{"compound": "Zn3NiO4", "space_group": "Pm-3m, #221", "method": "r2SCAN+U", "average volume per atom [Å³ per atom]": 9.6}